DFT results

Calculations on HfCl4 adsorbed on a full inhibitor layer of butylphosphonic acid (bound by BuPO3H2 + OH* → PC4H10O3* + H2O; 3.4 per nm²), less one molecule per cell, on amorphous SiO<sub>2</sub> with 4.1 OH/nm² (1.45 nm² surface unit cell) with r2SCAN+rVV10 (remark: one patch of a glass that a learned potential made; the slab has a lower form) yield a shortest distance from the molecule's Cl to an inhibitor's H of 2.13 Å, a shortest distance from the molecule's Hf to an inhibitor's O of 2.10 Å, a height of the precursor's Hf above the undisturbed layer's top heavy atom of -3.0 Å and a net Bader charge of the adsorbed molecule of -0.10 e.